[RPBE//rev-vdW-DF2] reaction Ru(cyclo[CCHCHCHCHCH])(tmm)* → Ru(tmm)* + cyclo[CCHCHCHCHCH]* on Ru(0001), tmm: trimethylenemethane (remark: this method puts whole depositions too far uphill): reaction energy for separately adsorbed reactants and products = 0.52 eV